Simulation summary

compound  case  functional  remark  initial-state O 1s binding-energy shift (relative to its element's mean in the defect-free film) [eV]  initial-state O 1s binding-energy shift (relative to the same atom without the defect) [eV]
InGaZnO4 (amorphous)  O atom (bonded to 1 In, 2 Ga and 1 Zn; to 2 Ga and 1 Zn without the defect; 3.69 Å from the defect) at interstitial H (charge -1; as H on metal; nearest metals In at 1.7 Å, Ga at 1.9 Å, Ga at 2.9 Å, In at 3.4 Å and In at 3.5 Å)  r2SCAN meta-GGA  not checked against measurements; a learned potential made the glass; usually not the lowest form at this charge; without the cell's charged background, about 0.2 eV higher per unit of positive charge; with the core hole its sign may differ  0.01  -0.59